Q: What does LDA give for a two-dimensional crystal of ZrSeTe (+2% uniaxial strain in its plane, at right angles to a shortest lattice vector)?
A: The work function φ is 5.16 eV.

Task: estimate the LDA result for TiMoRu2 (P4/mmm, tetragonal) (+3% uniaxial strain along [001]).
Answer: N(E) within ~0.2 eV of E_F 0.767 states/eV per atom and ⟨v_F⟩ 4.494 10⁵ m/s

Task: estimate the PET-OMat-S (machine-learned potential) result for MgCuPI (P4/mmm, tetragonal).
Answer: cell volume per atom 20.8 Å^3/atom

Q: What does r2SCAN give for ordered Sn0.0625Ge0.1875Si0.75 (R3m, rhombohedral)?
A: The cell volume per atom is 21.4 Å^3/atom.

Q: What does PBEsol give for Ti2CN (P4/mmm, tetragonal) (+1.6% uniaxial strain along [100])?
A: The c-axis length is 4.240 Å, the mass density is 5.226 g/cc, the mean NN distance is 2.120 Å, the minimum first-shell distance around Ti is 2.120 Å, the longest Ti bond length in the first coordination shell is 2.136 Å and the ⟨ε_⊥⟩ is -0.323 %.

Task: estimate the PBE result for PtNiGe (I-4m2) (-2.25% biaxial strain in the (001) plane).
Answer: lattice constant a 3.782 Å, c-axis length 6.433 Å, mass density 11.78 g/cc, mean NN distance 2.482 Å, minimum first-shell distance around Ge 2.482 Å and longest Ge bond length in the first coordination shell 2.482 Å

Task: estimate the LDA result for BaPbZr2O6 (P4/mmm, tetragonal) (-4.5% uniaxial strain along [110]).
Answer: cell volume per atom 13.9 Å^3/atom

Task: estimate the PBE result for ordered Ba0.5Sr0.5Mo0.5W0.5O4 (I-4, tetragonal).
Answer: computed minimum direct band gap 4.124 eV